Ni2Cr (P63/mmc, no. 194) by PBEsol -> frequency of the lowest Γ-point optical mode (negative values denote imaginary frequencies) 75.21 1/cm